When an H atom (of a hydroxyl; nearest O at 1.019 and 1.60 Å; its O has Ga at 1.87 Å (which has 4 O), In at 2.24 Å (6 O)) at interstitial H (charge -1; as a hydroxyl; nearest metals Ga at 2.2 Å, Zn at 2.4 Å, In at 2.7 Å, Ga at 2.8 Å and Zn at 2.9 Å) in amorphous InGaZnO4 of low density (5.53 g/cm³) is calculated with r2SCAN meta-GGA (remark: such values missed their lab check, which had only other elements; a learned potential made the glass; metals trap two of the electrons, and in HSE06 such forms are almost never as stable as charge +1; includes a lasting rearrangement of the glass), the NQCC C_Q for ²H is 0.157 MHz and the EFG tensor asymmetry is 0.16.